Computed values

Within r2SCAN meta-GGA, Cs2InCuO2 [C2/m] is found to have a formation energy from the elements of -0.87 eV/atom.